DFT results

A scandium atom occupying a hafnium lattice site (Sc$_{Hf}$) in hafnium dioxide (space group P4$_2$/nmc, #137) was studied in r2SCAN with HSE06 band edges, where its (-1/+1) transition level above the valence band equals 1.30 eV and its (-1/+1) transition level below the conduction band equals 5.07 eV.

Within r2SCAN with HSE06 band edges, antisite magnesium on the aluminum sublattice (Mg$_{Al}$) in MgAl$_2$TiO$_6$ (space group R3, #146) (site 3a: 0 0 0.71) (remark: further charges may be stable) is found to have a zero-phonon line energy E$_{ZPL}$ for capture of an electron by the defect with charge 0 of 3.99 eV, a lattice reorganization energy λ (e⁻ capture, initial q = 0) of 1.21 eV, an average phonon energy ⟨ħω⟩ for electron trapping at a defect of charge 0 of 66 meV, a lower bound on the Huang–Rhys factor S for electron capture in charge state 0 of 18.3, a classical electron capture barrier for charge state 0 of 1.58 eV and a PL peak position for radiative electron capture by the 0 charge state of 2.77 eV.

A random solid solution of SrSi$_{0.625}$Ge$_{0.375}$O$_3$ (space group C2/c, #15) was studied in HSE06, where its computed band gap E$_g$ equals 5.80 eV.

A zirconium atom occupying a scandium lattice site (Zr$_{Sc}$) in Y$_3$ScO$_6$ (space group Ia$\bar{3}$, #206) was studied in r2SCAN with HSE06 band edges (remark: further charges may be stable), where its N$_{unpaired}$ (q = +1) equals 0.00 and its N$_{unpaired}$ (q = 0) equals 1.

Within HSE06, the (21$\bar{3}$0) surface of rubidium nickel tribromide (space group P6$_3$/mmc, #194) (terminated by half a layer of Ni, with 2 Br beneath, from the bulk band edges) is found to have a conduction band minimum below the vacuum level of 3.26 eV.

A neutral oxygen monovacancy (V$_{O}$) in cubic pyrochlore calcium pyroniobate (8a site (0.12, 0.12, 0.12), O-rich conditions) was studied in r²SCAN, where its defect formation enthalpy ΔH$_f$ equals 5.30 eV.

Within HSE06, the (001) surface of GdY$_{15}$O$_{24}$ (space group C2, #5) (YO$_2$-terminated, with O, 2 Y, O, YO$_2$, YO$_3$ and GdY beneath, from the bulk band edges) is found to have a conduction band minimum below the vacuum level of 0.35 eV.

Within r2SCAN+rVV10, the (012) surface of C$_8$H$_4$ClN$_2$OTl (space group P2$_1$/c, #14) (H-terminated, with 2 H (out of TlH$_2$), Tl (out of TlH$_2$) and C beneath) is found to have a change in distance of the outermost H atoms from the slab midplane on relaxation of 0.01 Å.

The (001) surface of ZrCr$_5$P$_3$ (space group P2$_1$/m, #11) (Cr-terminated, with Cr and P beneath) was studied in r²SCAN, where its work function Φ equals 3.70 eV.

Cd on Cu's site in stannite Cu2CdGeSe4 (space group I-42m) was studied in HSE06 (remark: further charges may be stable), where its (0/+1) donor level above the valence band equals 0.85 eV and its (0/+1) donor level below the conduction band equals 0.00 eV.

A tin atom occupying an indium lattice site (Sn$_{In}$) in ZnIn$_2$TeSe$_3$ (space group P1, #1) (site 1a: 0.26 0.77 0.51) was studied in r2SCAN+rVV10 with HSE06 band edges, where its N$_{unpaired}$ (q = +1) equals 0.00, its N$_{unpaired}$ (q = 0) equals 1 and its N$_{unpaired}$ (q = -1) equals 0.00.

The (11-20) surface of 2H-AgInO2 (space group P63/mmc) (ending in AgInO2 over AgInO2, from the bulk band edges) was studied in r²SCAN, where its ionization potential equals 5.21 eV.

Within r2SCAN+rVV10, the (111) surface of C$_7$H$_9$BrCuN (space group C2/c, #15) (terminated by H (out of CH$_2$), with half a layer of H, HBr (out of H$_2$Br), half a layer of C$_2$H$_2$, H (out of H$_2$Br), half a layer of H, CH, 2 H, CH (out of CH$_2$), C, 2 C, CuC, 3 H, C, N and CuCH$_2$Br beneath, from the bulk band edges) is found to have a conduction band minimum below the vacuum level of 2.59 eV.

Within r²SCAN, the dilute limit of P doping in dipalladium silicide (space group P$\bar{6}$2m, #189) (remark: it replaces Si) is found to have a heat of solution ΔH$_{sol}$ at the solubility limit of -0.02 eV and a ΔV of 0.6 Å³ per solute atom.

Within DD-RSH-CAM, a hydrogen interstitial (H$_{i}$) in TlLuTe$_2$ (space group R$\bar{3}$m, #166) is found to have a (-1/0) acceptor level above the valence band of 0.00 eV and a (-1/0) acceptor level below the conduction band of 1.00 eV.

Within r2SCAN with HSE06 band edges, N on O's site in AlVO4 (space group C2/m) (site 4i at 0.14 0 0.01) (remark: further charges may be stable) is found to have a zero-phonon line energy E$_{ZPL}$ for capture of an electron by the defect with charge 0 of 1.98 eV, a lattice reorganization energy λ (e⁻ capture, initial q = 0) of 1.00 eV, an average phonon energy ⟨ħω⟩ for electron trapping at a defect of charge 0 of 84 meV, a lower bound on the Huang–Rhys factor S for electron capture in charge state 0 of 11.9, a classical electron capture barrier for charge state 0 of 0.24 eV and a PL peak position for radiative electron capture by the 0 charge state of 0.98 eV.

Within r2SCAN+rVV10 with HSE06 band edges, a barium atom occupying a gold lattice site (Ba$_{Au}$) in K$_2$AuP (space group Cmcm, #63) is found to have a N$_{unpaired}$ (q = +1) of 0.00 and a N$_{unpaired}$ (q = 0) of 1.

Within r2SCAN+rVV10, the (20$\bar{1}$) surface of SrLaO (space group C2/m, #12) (O-terminated, with La beneath) is found to have a work function Φ of 2.59 eV.

The (001) surface of ordered Mg$_{0.2}$Hg$_{0.4}$Cd$_{0.4}$Te (space group I$\bar{4}$m2, #119) (terminated by half a layer of Hg, with Te and Hg beneath, from the bulk band edges) was studied in HSE06, where its ionization potential equals 5.32 eV.

An oxygen atom occupying a fluorine lattice site (O$_{F}$) in Ba$_4$La$_3$F$_{17}$ (space group P1, #1) (site 1a: 0.06 0.29 0.96) was studied in r2SCAN with HSE06 band edges, where its FWHM at 300 K of the luminescence from electron capture by a centre of charge 0 equals 0.81 eV.

The hydrogen-boron pair (H$_{i}$–B$_{Si}$) in alpha-quartz silicon dioxide was studied in HSE06, where its (0/+1) donor level above the valence band equals 0.11 eV and its (0/+1) donor level below the conduction band equals 7.67 eV.

DyPd2Ga (101) (space group Pnma) (terminated by Dy over Dy and Pd2Ga) was studied in r²SCAN, where its isotropic part of the surface stress tensor (positive for tension) equals 0.6 N/m.

The (100) surface of rubidium orthoarsenate (space group Pnma, #62) (O-terminated, with 2 Rb beneath) was studied in r²SCAN, where its change in distance of the outermost O atoms from the slab midplane on relaxation equals -0.14 Å.

Within r2SCAN with HSE06 band edges, Co on Pt's site in CdPtGeO5 (space group C2/c) (in equilibrium with the phases into which the crystal would decompose) is found to have a formation energy (charge 0, Fermi level at VBM) of -0.05 eV, a formation energy (charge -1, Fermi level at VBM) of 1.01 eV and a formation energy (charge -2, Fermi level at VBM) of 2.99 eV.